## rhombohedral Rh3Mg3Ge (R-3m)
r²SCAN results
lattice constant a: 8.457 Å
lattice constant c: 5.410 Å

## tetragonal Sn4InAg15 (P4/mmm)
r²SCAN results
lattice constant a: 4.188 Å
lattice constant c: 21.43 Å

## C14 Laves phase Mn2Hf, Zr dopant on a Hf site (Zr_Hf), 1 in 12
r²SCAN results
remark: doubtful
lattice constant a: 5.151 Å
lattice constant c: 8.452 Å
mean distance from the doped site to its 16 nearest neighbours: 3.090 Å
change in volume per atom: 13.73 %

## tetragonal PdTa (P4/mmm)
r²SCAN results
lattice constant a: 2.798 Å
lattice constant c: 4.098 Å

## kesterite copper zinc tin sulfide, Ni dopant on a Zn site (Ni_Zn), 1 in 4
r²SCAN results
lattice constant a: 5.407 Å
lattice constant c: 10.74 Å
mean distance from the doped site to its 4 nearest neighbours: 2.253 Å
change in volume per atom: -0.999 %

## Hf2S (P63/mmc), In substituting for Hf, 1 in 16
r²SCAN results
lattice constant a: 3.378 Å
lattice constant c: 11.82 Å
mean distance from the doped site to its 3 nearest neighbours: 2.918 Å
change in volume per atom: 0.522 %

## monoclinic NiPt2Fe2Mn (P2/m)
r²SCAN results
lattice constant a: 2.801 Å
lattice constant b: 2.802 Å
lattice constant c: 10.20 Å

## tetragonal Al4Ga3Ba (P4/mmm)
r²SCAN results
lattice constant a: 4.571 Å
lattice constant c: 8.038 Å

## monoclinic strontium pyrotantalate (C2/m)
HSE results
lattice constant a: 6.791 Å
lattice constant b: 10.35 Å
lattice constant c: 5.702 Å
density: 5.497 g/cm³
mean distance to the nearest neighbour: 1.967 Å
β of the conventional cell: 101.8 °

## Sr2Rh3PdGe4 (P-4m2)
r²SCAN results
lattice constant a: 4.332 Å
lattice constant c: 10.12 Å

## Pt2CuIn (I4/mmm)
r²SCAN results
lattice constant a: 4.064 Å
lattice constant c: 7.467 Å
density: 15.31 g/cm³
mean distance to the nearest neighbour: 2.759 Å
shortest distance between two atoms: 2.759 Å

## tetragonal Ni3Pt2Fe3Mn2 (P4mm), Au dopant on a Ni site (Au_Ni) (site 2 of 3), 8.33% Au
r²SCAN results
remark: not the ground state
lattice constant a: 2.732 Å
lattice constant c: 17.44 Å
mean distance from the doped site to its 12 nearest neighbours: 2.672 Å
change in volume per atom: 1.249 %

## monoclinic TiZrSe4 (P2/m), Hf dopant on a Zr site (Hf_Zr), 1 in 4
r²SCAN+D3(BJ) results
lattice constant a: 6.095 Å
lattice constant b: 3.664 Å
lattice constant c: 6.352 Å
mean distance from the doped site to its 6 nearest neighbours: 2.647 Å
change in volume per atom: -0.132 %

## cubic silicon (Ia-3)
r²SCAN results
lattice constant a: 6.649 Å
experimental value: a = 6.636 Å (bc8)

## Cu2TlAlSe4 (I-4), Sn substituting for Al, 1 in 4
r²SCAN results
lattice constant a: 5.777 Å
lattice constant c: 11.60 Å
mean distance from the doped site to its 4 nearest neighbours: 2.604 Å
change in volume per atom: 2.526 %

## monoclinic ZnBa2O3 (C2/c), S dopant on an O site (S_O) (site 3 of 4), 1 in 12
HSE results
lattice constant a: 6.002 Å
lattice constant b: 11.58 Å
lattice constant c: 12.71 Å
mean distance from the doped site to its nearest neighbour: 2.298 Å
change in volume per atom: 5.202 %